Calculated properties

θ-Al2Cu (space group I4/mcm), Ti substituting for Cu, 25% Ti; LDA; D(E) averaged from about 0.4 eV below to about 0.4 eV above E_F: 0.435 states/eV per atom
InSc6Zn (space group P4/mmm, no. 123), neutral B interstitial, 32-atom cell; optB88-vdW (remark: doubtful: the cell, or its vacuum, may be too small for this result); D(E) averaged from about 0.4 eV below to about 0.4 eV above E_F: 1.238 states/eV per atom
arsenic monoselenide (AsSe) (space group Fm-3m, no. 225); optB88-vdW; D(E) averaged from about 0.4 eV below to about 0.4 eV above E_F: 0.615 states/eV per atom
A15 InNb3; WC; D(E) averaged from about 0.4 eV below to about 0.4 eV above E_F: 1.346 states/eV per atom
Sc2Bi2TeSe (space group P4mm); r2SCAN; D(E) averaged from about 0.4 eV below to about 0.4 eV above E_F: 0.296 states/eV per atom; formation energy referenced to the P4/nmm phases of ScBiTe and ScBiSe: 21.88 meV per atom
L12 Pt3Ti (space group Pm-3m, no. 221); LDA; D(E) averaged from about 0.4 eV below to about 0.4 eV above E_F: 0.807 states/eV per atom
AlFe3Hf2 (space group P6_3/mmc, no. 194); v2-sregTM; D(E) averaged from about 0.4 eV below to about 0.4 eV above E_F: 0.589 states/eV per atom; spin polarisation of the electronic states near the Fermi level: 7.37 %; highest spin magnetic moment among all atomic sites: 1.554 μB
romarchite (tin monoxide), substitutional Mn impurity at the Sn site, 1 in 16; HSE06; D(E) averaged from about 0.4 eV below to about 0.4 eV above E_F: 0.010 states/eV per atom; net spin magnetic moment per cell: 5 μB; highest spin magnetic moment among all atomic sites: 4.298 μB
B2 RuV; HISS (remark: doubtful: the cells may be in different spin or electronic states, so their differences needn't come from the stated change); D(E) averaged from about 0.4 eV below to about 0.4 eV above E_F: 1.047 states/eV per atom
Hf2MoS8Sn (space group C2/m, no. 12), neutral Hf vacancy defect, 24-atom cell; HSE06; D(E) averaged from about 0.4 eV below to about 0.4 eV above E_F: 0.081 states/eV per atom
HfNi2Rh (space group P4/mmm, no. 123); PBEsol; D(E) averaged from about 0.4 eV below to about 0.4 eV above E_F: 0.861 states/eV per atom; spin polarisation of the electronic states near the Fermi level: -5.32 %; highest spin magnetic moment among all atomic sites: 0.070 μB
Ir3RhSi4 (space group Pm, no. 6); HSEsol; D(E) averaged from about 0.4 eV below to about 0.4 eV above E_F: 0.273 states/eV per atom